{"formula": "monoclinic Cl₄F₂NpRb₂", "sg": "C2/m", "xc": "r²SCAN+U", "VBM offset between the two spin channels [eV]": 0.75, "energy of the other spin channel's band edge above the conduction band minimum [eV]": 0.55}
{"formula": "hexagonal HfPTi", "sg": "P6̄2m", "xc": "r2SCAN meta-GGA", "11 component of the elastic stiffness tensor in Voigt notation [GPa]": 294, "12 component of the elastic stiffness tensor in Voigt notation [GPa]": 104, "13 component of the elastic stiffness tensor in Voigt notation [GPa]": 110, "33 component of the elastic stiffness tensor in Voigt notation [GPa]": 289, "44 component of the elastic stiffness tensor in Voigt notation [GPa]": 123}
{"formula": "hexagonal Bi₂TiY₆", "sg": "P6̄2m", "xc": "r²SCAN+rVV10", "absolute value of the spin moment μS at the Ti site (SOC included) [Bohr magnetons]": 1.43, "total spin mag. moment incl. SO coupling [μB per formula unit]": 0.37}
{"formula": "Ga2GeS4", "sg": "Cccm", "xc": "r²SCAN shifted to the HSE06 gap", "long-wavelength refractive index": 2.85, "ε_inf": 8.10, "refractive index n (λ = 589 nm)": 3.14, "long-wavelength Δn": 0.056, "double refraction for 589 nm light": 0.149, "νd": 7.3}